First-principles data

Q: What does ωB97X-D3(BJ) give for the gas-phase reaction between IrCl(CO)$_{3}$ and SiCl$_{2}$ yielding the insertion product Ir(SiCl$_{3}$)(CO)$_{3}$?
A: The Ir–Cl distance in the product (broken bond) is 3.68 Å, the Ir–Cl Mayer bond order in the product (broken bond) is 0.02, the d(Ir–Si) of the new bond in the product is 2.40 Å, the Ir–Si Mayer bond order in the product (new bond) is 0.79, the d(Si–Cl) of the new bond in the product is 2.06 Å and the Si–Cl Mayer bond order in the product (new bond) is 1.16.

Q: What does ωB97X-D3(BJ) give for the product complex of the gas-phase ligand exchange IrCl3 + Si2H6 → IrHCl2 + SiH3SiH2Cl (triplet)?
A: The Ir–Cl distance (bond broken in the reaction) is 2.70 Å, the bond order (Mayer) of the Ir–Cl bond broken on going from reactants to products is 0.18, the Si–H distance (bond broken in the reaction) is 4.80 Å, the bond order (Mayer) of the Si–H bond broken on going from reactants to products is 0.00, the distance between the Ir and H atoms that become bonded in the reaction is 1.55 Å and the Mayer bond order (MBO) of the Ir–H bond created during the reaction is 0.94.

Task: estimate the ωB97X-D3(BJ) result for the gas-phase reaction of Ir(acac)(CO)$_{2}$ with SiCl$_{4}$ to give IrCl(CO)$_{2}$ and SiCl$_{3}$OC(CH$_{3}$)(CHC(CH$_{3}$)(O)) by ligand exchange (acac: acetylacetonate).
Answer: Ir–Cl internuclear separation for the new bond in the first-listed product 2.23 Å, BO_Mayer(Ir–Cl) of the new bond in product 1 0.98, Hirshfeld atomic charge of iridium in product 1 0.11 e, Si–O internuclear separation for the new bond in the second-listed product 1.72 Å, Si–O Mayer bond order in the second product (new bond) 1.65 and Hirshfeld charge at the Si center of the second product 0.38 e

Q: What does ωB97X-D3(BJ) give for gaseous IrCl3Br⁻ (triplet, anion of: bromotrichloroiridium)?
A: The distance from the iridium centre to a ligand chlorine atom is 2.272 Å, the Ir–Br distance is 2.402 Å, the minimum Br-Ir-Cl angle is 90 degrees, the widest angle at iridium between Ir–Br and Ir–Cl bonds is 179 degrees, the smallest angle subtended at iridium by two bonded chlorine atoms is 90 degrees and the maximum Cl–Ir–Cl valence angle is 179 degrees.

Q: What does ωB97X-D3(BJ) give for gaseous IrCl3Br (name: bromotrichloroiridium) (remark: a ground state's spin is unsure)?
A: The distance from the iridium centre to a ligand chlorine atom is 2.213 Å, the Ir–Br distance is 2.347 Å, the minimum Br-Ir-Cl angle is 92 degrees, the widest angle at iridium between Ir–Br and Ir–Cl bonds is 159 degrees, the smallest angle subtended at iridium by two bonded chlorine atoms is 92 degrees and the maximum Cl–Ir–Cl valence angle is 161 degrees.

Q: What does ωB97X-D3(BJ) give for the product complex of the gas-phase ligand exchange IrCl(CO)3 + Al(CH3)3 → Ir(CH3)(CO)3 + Al(CH3)2Cl (singlet)?
A: The Ir–Cl distance (bond broken in the reaction) is 3.64 Å, the bond order (Mayer) of the Ir–Cl bond broken on going from reactants to products is 0.03, the Al–C distance (bond broken in the reaction) is 3.62 Å, the bond order (Mayer) of the Al–C bond broken on going from reactants to products is 0.00, the distance between the Ir and C atoms that become bonded in the reaction is 2.12 Å and the Mayer bond order (MBO) of the Ir–C bond created during the reaction is 0.87.

Q: What does ωB97X-D3(BJ) give for the exchange reaction IrF$_{6}$(g) + TiCl$_{4}$(g) → IrClF$_{5}$(g) + TiCl$_{3}$F(g)?
A: The Ir–Cl internuclear separation for the new bond in the first-listed product is 2.19 Å, the BO_Mayer(Ir–Cl) of the new bond in product 1 is 1.17, the Hirshfeld atomic charge of iridium in product 1 is 0.78 e, the Ti–F internuclear separation for the new bond in the second-listed product is 1.73 Å, the Ti–F Mayer bond order in the second product (new bond) is 1.03 and the Hirshfeld charge at the Ti center of the second product is 0.52 e.